Calculated properties

Q: What does hybrid DFT (HSE06) give for a Si atom (bonded to 2 O at 1.65 Å and 2 Si at 2.31 to 2.37 Å; 0.7 Å into the amorphous SiO2 from the interface) in a stack of compressively strained SiO$_{2}$/Si(001) (1.5% biaxial) (remark: one small model of the interface)?
A: The ground-state intrinsic atomic orbital (IAO) charge on the silicon atom is 1.05 e.